{"compound": "polar orthorhombic HfO2 (space group Pca2_1) with 3.12% of the cations replaced by Nb and 1.56% of the anions replaced by N", "system": "stress-free, one quasi-random Hf31NbO63N cell", "method": "r2SCAN", "remark": "not checked against measurements", "lattice constant a [Å]": 5.248, "lattice constant b [Å]": 5.025, "lattice constant c [Å]": 5.059}